DFT results

CaCo2BP (I4mm), Mn substituting for Co, 1 in 10 by hybrid DFT (HSE06) → substitution energy 1.68 eV